Calculated properties

## ordered BiSbSe₀.₂₅S₀.₂₅Te₂.₅ [P1, No. 1]
PBE results
remark: doubtful: it includes the strain energy of another functional's geometry
E_mix (ref. Bi₂Sb₂SeTe₅ and Bi₂Sb₂STe₅, both Cm): -0.359 meV atom⁻¹